Calculated properties

Task: estimate the PBEsol result for corundum-type Mg4Ta2O9 (space group P-3c1, No. 165).
Answer: electron effective mass 1.11 m_e

Q: What does HSE06 give for CaMgPb2P4 (space group I-4)?
A: The electron effective mass is 0.16 m_e.

Task: estimate the PBEsol result for Ca1 O8 Rb2 Se2 (space group R-3m, No. 166) (under biaxial strain of -2.25% in the (0001) plane).
Answer: electron effective mass 0.50 m_e

Q: What does BEEF-vdW give for r-BN (space group R3m, No. 160) (at 1.5 GPa)?
A: The electron effective mass is 0.55 m_e.